InGaAlP3 (Cm, monoclinic) was studied in PBE0@PBE, where its computed electronic band gap equals 2.9 eV. BaGaAlTe4 (I222, orthorhombic) was studied in HSE06@PBE, where its computed electronic band gap equals 1.5 eV. When CdSnP2 (I-42d) is measured, the band gap is 1.17 eV (chalcopyrite). chalcopyrite cadmium tin phosphide was studied in HSE06@PBE, where its computed electronic band gap equals 1.0 eV. Within optB88-vdW, AlB7N8 (P-6m2, hexagonal) (at 1.5 GPa) is found to have a computed electronic band gap of 2.3 eV. In experiments on NbC0.5 (alloy, orthorhombic) at ambient pressure, the band gap is 0 eV (a metal, no gap). Within LAK, diniobium carbide (Nb2C) (P-3m1, trigonal) (at 3 GPa) is found to have a computed electronic band gap of 0.0 eV. SrScCu10 (P6/mmm, hexagonal) (at 8 GPa) was studied in r2SCAN meta-GGA, where its computed electronic band gap equals 0.0 eV. WGe2SiO8 (C2) was studied in DFT (PBEsol), where its computed electronic band gap equals 1.4 eV. Within GFN1-xTB (tight binding), Ge3Si (P-6m2, hexagonal) (+3% uniaxial strain along [0001], other dimensions held) (remark: doubtful: the gap is so narrow that the bands may be crossed or inverted) is found to have a computed electronic band gap of 0.1 eV. cubic potassium hexabromoplatinate (+3% biaxial strain in the (001) plane) was studied in rSCAN, where its computed electronic band gap equals 1.0 eV. Within rev-vdW-DF2, WMoO6 (Pm, monoclinic) (+1.5% shear strain between [100] and [010]) is found to have a computed electronic band gap of 1.4 eV. PbSnBr6 (P312, trigonal) was studied in MS2, where its computed electronic band gap equals 1.8 eV. When unstrained SrTiO3 (perovskite, Pm-3m) is measured, the band gap is 3.3 eV. STO (SrTiO3) (Amm2, orthorhombic) (-1.5% uniaxial strain along [001]) was studied in DFT (PBEsol) (remark: doubtful), where its computed electronic band gap equals 1.8 eV.